DFT results

With HSE06 ΔSCF on r²SCAN geometries, we obtain for Ca on Al's site next to Hf on Al's site in wurtzite AlN (space group P63mc) (charge 0, atom: Ca with 4 N at 2.19 to 2.23 Å, part of the defect) (remark: such values missed their lab check, which had only other elements) a ΔEB(Ca 2p) relative to Ca_Al (q = -1) of 0.64 eV.
Calculations on the H–Ca complex (H_i–Ca_Ga) in hexagonal GaN (charge 0, atom: Ca with 4 N at 2.22 to 2.28 Å, part of the defect) with HSE06 ΔSCF on r²SCAN geometries (remark: such values missed their lab check, which had only other elements) yield a ΔEB(Ca 2p) relative to Ca_Ga (q = -1) of 1.11 eV.
With PBEsol ΔSCF on r²SCAN geometries, we obtain for the Sn–Ca complex (Sn_Hf–Ca_Hf) in monoclinic HfO2 (space group P2_1/c) (charge -2, atom: Ca with 7 O at 2.21 to 2.43 Å, part of the defect) (remark: such values missed their lab check, which had only other elements) a ΔEB(Ca 2p) relative to Ca_Hf (q = -2) of 0.10 eV.